First-principles data

We ran r2SCAN+D3(BJ)-ATM+SOC on the WMg₃N₃(0 0 1) surface (Cmcm) (8.9 Å thick) and found that its WF is 3.26 eV.